Computed values

- the gas-phase protolysis Pt(MeCp)(CH3)3 + HCl → Pt(CH3)3Cl + MeCpH, MeCpH: 1-methylcyclopentadiene: PBE0-D3(BJ)//ωB97X-D3(BJ) (remark: the same calculation in ωB97M-V missed its lab check on activation energies; a lower saddle may exist) singlet TS enthalpy relative to isolated reactants (T = 298 K) 57.3 kJ/mol
- the gas-phase reaction BiH2(OEt) → BiH3 + MeCHO: CCSD(T)//PBE0-D3(BJ) (remark: not checked against measurements) ΔH‡ (298 K), one step 205.8 kJ/mol
- gas-phase reaction Ta(CH3O)5 → Ta(CH3O)3(HCHO) + CH3OH: r2SCAN-D4//PBE0-D3(BJ) (remark: the same calculation in ωB97M-V missed its lab check on main-group barriers; the saddle lies below the separated products) enthalpy of activation at 298 K for a single step 177.6 kJ/mol
- metathesis reaction SiH2Cl2 + Zn(C2H5)2 → SiH2ClCH2CH3 + Zn(C2H5)Cl in the gas phase: PBE0-D3(BJ)//ωB97X-D3(BJ) (remark: not checked against measurements) singlet TS enthalpy relative to isolated reactants (T = 298 K) 68.7 kJ/mol
- metathesis reaction Nb(CH3)3Cl2 + Si2H6 → NbH(CH3)2Cl2 + CH3SiH2SiH3 in the gas phase: PBE0-D3(BJ)//ωB97X-D3(BJ) (remark: not checked against measurements) singlet TS enthalpy relative to isolated reactants (T = 298 K) 95.1 kJ/mol
- gas-phase reaction InEt2(hmds) + NH3 → InEt2(NH2) + SiMe3(NHSiMe3), hmds: bis(trimethylsilyl)amido: ωB97M-V//PBE0-D3(BJ) (remark: not checked against measurements; the saddle lies below the separated products; the barrier from the reactants' complex may be much higher) one-step barrier height in enthalpy at 298 K with respect to the free reactants 3.2 kJ/mol, single-step activation free energy from separated reactants at 298 K and 1 bar 55 kJ/mol, single-step activation free energy from separated reactants at 500 K and 1 bar 88 kJ/mol, single-step activation free energy from separated reactants at 700 K and 1 bar 121 kJ/mol
- gas-phase reaction Al(CH3)3 + HI → Al(CH3)2I + CH4: r2SCAN-D4//ωB97X-D3(BJ) (remark: the same calculation in ωB97M-V missed its lab check on activation energies) singlet TS enthalpy relative to isolated reactants (T = 298 K) -16.7 kJ/mol
- gas-phase reaction AlH2(EtCp) → AlH + cyclo[C(CH2CH3)CHCH2CHCH]: CCSD(T)//PBE0-D3(BJ) (remark: the same calculation in ωB97M-V missed its lab check on main-group barriers; a bond opens before this saddle, over an unknown barrier) enthalpy of activation at 298 K for a single step 196.3 kJ/mol
- the gas-phase reaction InCl2(NHtBu) → InCl2(NH2) + Me2C=CH2: r2SCAN-D4//PBE0-D3(BJ) (remark: not checked against measurements) ΔH‡ (298 K), one step 234.5 kJ/mol
- gas-phase reaction SiH2Cl2 → SiCl2 + H2: CCSD(T)//PBE0-D3(BJ) (remark: the same calculation in ωB97M-V missed its lab check) ΔH‡ (298 K), one step 307.5 kJ/mol
- gas-phase reaction Ru(dmpd)2 → Ru(CH3C(CH2)CHC(CH2)CH2) + Hdmpd, Hdmpd: 2,4-dimethyl-1,3-pentadiene, dmpd: 2,4-dimethylpentadienyl: rev-vdW-DF2//PBE0-D3(BJ) (remark: the same calculation in ωB97M-V missed its lab check on main-group barriers; the saddle lies below the separated products) enthalpy of activation at 298 K for a single step 232.1 kJ/mol
- oxygen-transfer redox reaction WO2Cl2(g) + CO(g) → WOCl2(g) + CO2(g): PBE0-D3(BJ)//ωB97X-D3(BJ) (remark: the same calculation in ωB97M-V missed its lab check on activation energies; the saddle lies below the separated products; strong spin-orbit coupling is left out) singlet TS enthalpy relative to isolated reactants (T = 298 K) 80.2 kJ/mol
- gas-phase reaction Zr(nPr)(OMe)3 → ZrH(OMe)3 + propene: PBE0-D3(BJ) (remark: not checked against measurements) ΔH‡ (298 K), one step 126.4 kJ/mol, entropy change from reactants to transition state at 298 K and 1 bar, one step -12 J/(mol K)
- gas-phase reaction B(OEt)3 → B(OH)(OEt)2 + C2H4: ωB97M(2)//PBE0-D3(BJ) (remark: not checked against measurements) ΔH‡ (298 K), one step 274.7 kJ/mol
- gas-phase reaction Ti(CH3)Cl3 + HCl → TiCl4 + CH4: ωB97M-V//ωB97X-D3(BJ) (remark: this method missed its lab check on activation energies) singlet TS enthalpy relative to isolated reactants (T = 298 K) 60.5 kJ/mol
- the gas-phase reaction MoO2(acac)2 → MoO2(CH3C(O)CHC(CH2)O) + Hacac, Hacac: acetylacetone (enol), acac: acetylacetonate: ωB97M(2)//PBE0-D3(BJ) (remark: the same calculation in ωB97M-V missed its lab check on main-group barriers; the saddle lies below the separated products) enthalpy of activation at 298 K for a single step 178.2 kJ/mol
- gas-phase reaction TeF2 + H2O → TeF(OH) + HF: r2SCAN-D4//PBE0-D3(BJ) (remark: not checked against measurements; the saddle lies below the separated products; the barrier from the reactants' complex may be much higher) one-step barrier height in enthalpy at 298 K with respect to the free reactants 3.5 kJ/mol
- gas-phase reaction WF6 + SiH(OSiH3)3 → W(Si(OSiH3)3)F5 + HF, second reactant: a molecular model of a hydride; surface modeled: silica: ωB97M-V//ωB97X-D3(BJ) (remark: not checked against measurements) singlet TS enthalpy relative to isolated reactants (T = 298 K) 210.3 kJ/mol
- gas-phase reaction PtMe2(cod) + NH3 → PtMe(NH2)(cod) + CH4, cod: 1,5-cyclooctadiene: ωB97M-V//PBE0-D3(BJ) (remark: not checked against measurements; the barrier from the reactants' complex may be much higher) one-step barrier height in enthalpy at 298 K with respect to the free reactants 159.7 kJ/mol, single-step activation free energy from separated reactants at 298 K and 1 bar 206 kJ/mol, single-step activation free energy from separated reactants at 500 K and 1 bar 238 kJ/mol, single-step activation free energy from separated reactants at 700 K and 1 bar 269 kJ/mol
- the gas-phase reaction GaCl2(NHiPr) → GaHCl2 + HN=CMe2: PBE0-D3(BJ) (remark: not checked against measurements) ΔH‡ (298 K), one step 140.1 kJ/mol, entropy change from reactants to transition state at 298 K and 1 bar, one step -12 J/(mol K)
- gas-phase reaction TiCl3(NHMe) → TiHCl3 + HN=CH2: r2SCAN-D4//PBE0-D3(BJ) (remark: not checked against measurements; the saddle lies below the separated products) ΔH‡ (298 K), one step 214.3 kJ/mol
- gas-phase reaction Ru(EtCp)(dmpd) + H2O → Ru(dmpd)(OH) + EtCpH, dmpd: 2,4-dimethylpentadienyl: r2SCAN-D4//PBE0-D3(BJ) (remark: not checked against measurements; the saddle lies below the separated products; the barrier from the reactants' complex may be much higher) one-step barrier height in enthalpy at 298 K with respect to the free reactants 133.3 kJ/mol
- gas-phase reaction Pt(MeCp)Me3 + H2 → Pt(MeCp)HMe2 + CH4: CCSD(T)//PBE0-D3(BJ) (remark: not checked against measurements; oxidative addition wasn't searched) one-step barrier height in enthalpy at 298 K with respect to the free reactants 186.2 kJ/mol
- gas-phase protolysis Pt(CH3)2(cod) + HCOOH → Pt(HCOO)(CH3)(cod) + CH4, cod: 1,5-cyclooctadiene: PBE0-D3(BJ)//ωB97X-D3(BJ) (remark: the same calculation in ωB97M-V missed its lab check on activation energies) singlet TS enthalpy relative to isolated reactants (T = 298 K) 67.9 kJ/mol
- the gas-phase reaction ZnH(hmds) → Zn + SiMe3(NHSiMe3), hmds: bis(trimethylsilyl)amido: PBE0-D3(BJ) (remark: not checked against measurements) ΔH‡ (298 K), one step 276.0 kJ/mol, entropy change from reactants to transition state at 298 K and 1 bar, one step 6 J/(mol K)
- gas-phase reaction Ir(Me-amd)(chd) + NH3 → Ir(NH2)(chd) + HMe-amd, Me-amd: N,N'-dimethylacetamidinato, chd: 1,3-cyclohexadiene: CCSD(T)//PBE0-D3(BJ) (remark: not checked against measurements; the saddle lies below the separated products; the reactants first form a complex; the barrier from the reactants' complex may be much higher) one-step barrier height in enthalpy at 298 K with respect to the free reactants -8.3 kJ/mol
- gas-phase reaction Zr(OtBu)4 + H2S → Zr(OtBu)3(SH) + tBuOH: r2SCAN-D4//PBE0-D3(BJ) (remark: not checked against measurements; the saddle lies below the separated products; the barrier from the reactants' complex may be much higher) one-step barrier height in enthalpy at 298 K with respect to the free reactants -7.2 kJ/mol
- the gas-phase reaction Al(EtCp)Cl2 → Al(CH3)Cl2 + cyclo[C(CH2)CHCHCHCH]: PBE0-D3(BJ) (remark: the same calculation in ωB97M-V missed its lab check on main-group barriers; a bond opens before this saddle, over an unknown barrier) enthalpy of activation at 298 K for a single step 207.3 kJ/mol, Eyring activation entropy at 298 K and 1 bar (single step) -3 J/(mol K)
- gas-phase reaction Zn(NEt2)2 → ZnH(NEt2) + EtN=CHMe: r2SCAN-D4//PBE0-D3(BJ) (remark: not checked against measurements) ΔH‡ (298 K), one step 165.5 kJ/mol
- gas-phase reaction Hf(N(CH3)2)3Cp + Si(NH2)4 → Hf(NHSi(NH2)3)(N(CH3)2)2Cp + HN(CH3)2, second reactant: a molecular model of an amino group; surface modeled: silicon nitride: ωB97M-V//ωB97X-D3(BJ) (remark: not checked against measurements; another of the model's groups binds in the highest saddle, which may lie too low) singlet TS enthalpy relative to isolated reactants (T = 298 K) -4.2 kJ/mol
- gas-phase reaction CH3C(O)OH + SiCl(OSiH3)3 → HCl + Si(OSiH3)3(OC(O)(CH3)), second reactant: a molecular model of a chloride; surface modeled: silica: PBE0-D3(BJ)//ωB97X-D3(BJ) (remark: not checked against measurements) singlet TS enthalpy relative to isolated reactants (T = 298 K) 59.6 kJ/mol
- gas-phase reaction SnI4 + HF → SnFI3 + HI: CCSD(T)//PBE0-D3(BJ) (remark: not checked against measurements; the barrier from the reactants' complex may be much higher) one-step barrier height in enthalpy at 298 K with respect to the free reactants 99.0 kJ/mol